{"formula": "Sc2Ir3Rh3B4", "sg": "P2/m", "case": "Pd substituting for Rh (site 1 of 3), 1 in 6", "xc": "SOGGA11", "electronic DOS in a window of about ±0.4 eV centered on the Fermi energy [states/eV per atom]": 0.372}